Formula & Space group & Theory & Enthalpy of mixing ΔH$_{mix}$ from the Cm end members HfZr$_{2}$S$_{3}$Se$_{3}$ and HfTi$_{2}$S$_{3}$Se$_{3}$ [meV atom⁻¹] \\
\hline
HfZrTiS3Se3 & Cm & BEEF-vdW & 6.926 \\